formula; symmetry; system; method; remark; result
adsorbed CH3CCHCCH3 on the aluminum-terminated (001) surface of θ-phase CuAl2 precovered by 10.9 oxygen atoms per square nanometer; -; slab area 1.46 × 10⁻¹⁴ cm² per cell; rev-vdW-DF2; "the surface itself rearranges; the layer has a lower arrangement that the search missed; may include a further rebuilding of the surface"; "shortest bond from adsorbate C to surface Al 1.95 Å; longest C-C bond length within the adsorbate 1.54 Å"
amorphous InZnO_x (In/Zn = 1/1); -; random atom, defectless; LAK ΔSCF on r2SCAN geometries; "not checked against measurements; a learned potential made the glass"; "core-level In 3d binding-energy shift (relative to its element's mean in the defect-free film, mean over 8 sites) 0.18 eV; core-level In 3d binding-energy shift (relative to its element's mean in the defect-free film, lowest of 8 sites) -0.23 eV; core-level In 3d binding-energy shift (relative to its element's mean in the defect-free film, highest of 8 sites) 0.64 eV; scatter (1σ) of the core-level In 3d binding-energy shift (over 8 sites) 0.31 eV; core-level In 3d binding-energy shift (relative to its element's mean in the defect-free film, mean over the 3 sites where it's bonded to 5 O) 0.13 eV; core-level In 3d binding-energy shift (relative to its element's mean in the defect-free film, mean over the 5 sites where it's bonded to 6 O) 0.21 eV"
aqueous oxidation of the Si-Si bond of SiH3-SiH3 (a cluster model of silicon) by H2O2 with HF; -; microsolvated by 3 additional waters, 1 M etchant with its components preassociated, oxidation in a single step; ωB97M-V/SMD//B3LYP-D4; this method missed its lab check; "Gibbs energy barrier at 25 °C (largest rise from the reactants or any minimum reached first) 133.3 kJ/mol; log10 of the Eyring rate per bond in s⁻¹ (25 °C, 1 mol/L of preassociated etchant) -10.6"
In-Ga-Zn oxide (amorphous, 2:1:2 metal atomic ratio); -; "In atom (bonded to 5 O; 3.78 Å from the defect) at interstitial H (charge +1; as a hydroxyl; nearest metals In at 2.6 Å, In at 2.7 Å, Zn at 2.7 Å, Zn at 2.8 Å and Zn at 3.0 Å)"; LAK on r2SCAN geometries; "such values missed their lab check, which had only other elements; a learned potential made the glass; the sign means little, as η is near 1"; quadrupole coupling C_Q of ¹¹⁵In 246 MHz
In-Ga-Zn oxide (amorphous, 5:1:3 metal atomic ratio); -; O atom (bonded to 3 In and 1 Zn at 1.98 to 2.22 Å), quenched sample no. 3, free of defects; r2SCAN with semicore states; "such values missed their lab check; a learned potential made the glass"; quadrupole coupling C_Q of ¹⁷O 1.72 MHz
β-Si3N4(0001) (6.0 NH2/nm², 6.0 NH/nm²); -; "surface N atom (bonded to H and Si, and to W of the adsorbate; accepting an H bond from N, donating an H bond to N; level with the adsorbate-free surface's top heavy atom) beside the adsorbed product of the step N-H* + W(NtBu)2(NMe2)2 → N-W(NtBu)2(NMe2)* + HNMe2, surface coverage 0.67 nm⁻²"; r2SCAN+rVV10; the product may have lower forms; "bond length N-H 1.03 Å; bond length N-Si 1.73 Å; bond length N-W (to the adsorbate) 1.97 Å; hydrogen-bond length from H to its acceptor (accepted from N) 2.40 Å; hydrogen-bond length from H to its acceptor (donated to N) 1.97 Å"
the gas-phase silylation Ir(CH2CHCH2)(CO)3 + SiH4 → Ir(SiH3)(CO)3 + CH3CHCH2; -; -; CCSD(T)//ωB97X-D3(BJ); not checked against measurements; reaction enthalpy at 298 K -14.1 kJ/mol
breakdown of CHCHCHCHCHCHCC already adsorbed on copper (111) into CHCHCHCC* and CHCHCH*; -; -; rev-vdW-DF2; this method missed its lab check; activation barrier from the adsorbed reactant 1.45 eV
α-cristobalite SiO2(101) with 4.9 single Si-OH groups per nm²; -; "reaction La-O-H* + HfCl4 → La-O-HfCl3* + HCl (next cycle's ligand exchange; following O-H* + LaCp3 → O-La(C5H5)2* + CpH and then O-La(C5H5)2* + H2O → O-La(C5H5)(OH)* + CpH and then O-La(C5H5)(OH)* + H2O → O-La(OH)2* + CpH; the grafted La is bonded to two O and two OH of the surface), slab model with a 1.63 nm² lateral cell"; HSE06-D3(BJ)//r2SCAN+rVV10; "not checked against measurements; the reference surface relaxed to a lower form"; "adsorption energy before reaction (negative if bound) -2.69 eV; reaction energy (from the separated reactants to the separated products, at the best site found) -0.69 eV"
glassy In2O3; -; "O atom (bonded to 3 In; 2.04 Å from the defect) at interstitial H (charge +1; as a hydroxyl; nearest metals In at 2.6 Å, In at 2.6 Å, In at 2.6 Å, In at 3.1 Å and In at 3.5 Å)"; r2SCAN meta-GGA; "such values missed their lab check; a learned potential made the glass"; "quadrupole coupling C_Q of ¹⁷O 4.93 MHz; field-gradient asymmetry η 0.51"
gas-phase dissociative electron attachment e⁻ + AlMe2(NHMe) → AlMe(NHMe) + CH3⁻; -; -; PBE0-D3(BJ)//ωB97X-D3(BJ); not checked against measurements; thermochemical threshold energy at 0 K 3.49 eV
wurtzite zinc oxide; -; Pd(Zn) defect, total spin moment of 3 μB in the +1 charge state and 2 μB in the 0 charge state; HSE06 + one-dimensional multiphonon theory; such values missed their lab check badly, and real capture can be far faster; "direct multiphonon capture cross-section at 300 K (hole capture at charge 0) 9e-16 cm²; direct multiphonon capture cross-section at 150 K (hole capture at charge 0) 5.6e-16 cm²; direct multiphonon capture cross-section at 450 K (hole capture at charge 0) 1.2e-15 cm²; direct multiphonon capture coefficient at 300 K (hole capture at charge 0) 8.1e-09 cm³/s; activation energy of the capture cross-section near 300 K (hole capture at charge 0) 0.02 eV"
the reaction Ir(CH2CHCH2)* → Ir(CH2CHCH)* + H* on Ir(111); -; -; harmonic transition-state theory on optB88-vdW//rev-vdW-DF2; the same calculation in rev-vdW-DF2 missed its lab check on barriers; "log10 of the forward rate constant in s⁻¹ (200 °C) 3.0; log10 of the forward rate constant in s⁻¹ (300 °C) 4.6; log10 of the forward rate constant in s⁻¹ (400 °C) 5.7; log10 of the backward rate constant in s⁻¹ (300 °C, per site at unit coverages) 7.2"
gas-phase dissociative ionization e⁻ + HfCp2H → HfCpH⁺ + Cp + 2 e⁻; -; -; PBE0-D3(BJ)//ωB97X-D3(BJ); not checked against measurements; thermochemical threshold energy at 0 K 10.95 eV
surface reaction CH3CH2CH2CH3_ads → CH3CH2CH2CH2_ads + H_ads on single-crystal Pt(111); -; -; harmonic transition-state theory on RPBE//rev-vdW-DF2; -; "log10 of the backward rate constant in s⁻¹ (300 °C, per site at unit coverages) 6.5; log10 of the reaction probability per collision from the gas (300 °C) -13.5"
a Si dangling bond (backed by one Ge, one O and one Si) near the interface of HfO2/SiO2 on Si0.75Ge0.25(001) strained to Si; -; 0.6 Å into the Si0.75Ge0.25 from interface 1, the upper (001) face of Si0.75Ge0.25 against SiO2, total charge 0, reaction: Si• + HCl → Si-Cl + H; HISS; "one path at one site in one model; the released atom ends up bonded, not free; an end point may not be fully relaxed; not checked against measurements"; reaction energy from separated reactants to separated products 0.65 eV
one added water molecule (whole or as two hydroxyls) in amorphous In-Ga-Zn oxide (In:Ga:Zn = 2:1:1); -; at a site beside a void where it rests at charge 0 as two hydroxyls, with O bonded to Ga at 1.86 Å, Zn at 1.95 Å, and O bonded to Ga at 2.03 Å, Zn at 2.05 Å, In at 2.21 Å, Fermi level at the conduction band minimum, against water vapour; HSE06 hybrid DFT; "a learned potential made the glass; not checked against measurements, and a related check on crystals missed; without dispersion; one site in one model"; formation energy (charge 0) -0.56 eV
cubic diamond (carbon); -; Ti(C) defect, charge 0, atom: C with 4 C at 1.53 to 1.58 Å and 1 Ti at 2.54 Å, 2.5 Å from the defect; PBEsol ΔSCF on r2SCAN geometries; such values missed their lab check; core-level C 1s binding-energy shift (relative to the perfect crystal) 0.49 eV
the gas-phase dissociation CF3CF2CHF2⁻ (much stretched) → C2F5⁻ + CHF2; -; parent molecule: 1,1,1,2,2,3,3-heptafluoropropane; ωB97M-V//ωB97X-D3(BJ); "not checked against measurements; the ion is at best metastable"; dissociation energy at 0 K 1.81 eV
bcc Mo Σ11 (113)[1-10] symmetric tilt grain boundary containing Ta; -; solute coverage of one atom per 0.99 nm²; r2SCAN meta-GGA; only its sign was checked against measurements; "Rice-Wang change in the work of separation per solute atom (negative if embrittling) (solute at its most stable site on either fracture surface) 0.48 eV; change in the work of separation per area (solute at its most stable site on either fracture surface) 0.08 J/m²"
CH4 adsorbed on Ru(10-15); -; -; r2SCAN+rVV10//rev-vdW-DF2; the same calculation in rev-vdW-DF2 missed its lab check on binding energies; "harmonic free energy of adsorption at 10 Pa (200 °C) 0.48 eV; harmonic free energy of adsorption at 10 Pa (300 °C) 0.66 eV; harmonic free energy of adsorption at 10 Pa (400 °C) 0.84 eV"
the reaction CH3NCH2* → CH3NCH* + H* on Si-terminated hexagonal MoSi2(10-11); -; -; RPBE//rev-vdW-DF2; not checked against measurements; reaction energy (each species adsorbed separately) 0.02 eV
In-Ga-Zn oxide (amorphous, 4:1:1 metal atomic ratio); -; "In atom (neighbours O at 2.08, 2.13, 2.19 and 2.22 Å; H at 1.80 Å; nearest metal Zn at 3.04 Å; 1.8 Å from the defect) at an O vacancy holding one H (charge +1; as H on metal; the missing O was bonded to 2 In, 1 Ga and 1 Zn; nearest metals In at 2.1 Å, Ga at 2.1 Å, In at 2.2 Å, Zn at 2.4 Å and Zn at 3.4 Å)"; r2SCAN ΔSCF; "not checked against measurements; a learned potential made the glass; without the cell's charged background, about 0.2 eV higher per unit of positive charge"; core-level In 3d binding-energy shift (relative to its element's mean in the defect-free film) 0.27 eV
InGaZnO4; P2/m; Pt on Ga's site, Ga and Zn ordered in rows, charge +2, spin 1/2, about C1 symmetry, nucleus: In with 6 O at 2.13 to 2.25 Å, 3.68 Å from the atom with the most spin; PBEsol on HSE06 geometries; -; net spin on the atom (in its Voronoi cell) 0.000 electrons